DFT results

1. ZnMoTeO$_{6}$ [P2$_{1}$2$_{1}$2]: r2SCAN+rVV10 net magnetization 0.0 μB per atom
2. sodium tantalum selenide (NaTaSe$_{2}$) [P6$_{3}$/mmc]: HSEsol net magnetization 0.0 μB per atom